Simulation summary

formula, symmetry, system, theory, result
Sr3CaMg2, P4/mmm, on the lattice of Ba3CaMg2, DFT-PBEsol, mean density of states in a window of roughly ±0.2 eV centred on EF 1.022 states/eV per atom; direction-averaged Drude plasma frequency 3.352 eV; unscreened plasma energy in the basal plane 3.528 eV; ⟨ρλ⟩ (orientational average) 19.56 10⁻¹⁶ Ω m²; ρλ perpendicular to the c-axis 18.20 10⁻¹⁶ Ω m²; ρλ figure of merit for c-axis transport 22.99 10⁻¹⁶ Ω m²
tetragonal YCo₂Ge₂, I4/mmm, "+3% biaxial strain in the (001) plane, other dimensions held", BEEF-vdW, mean density of states in a window of roughly ±0.2 eV centred on EF 0.920 states/eV per atom; energy relative to the unstrained structure 22.94 meV/atom; mean in-plane stress σ∥ (positive = tensile) 7.162 GPa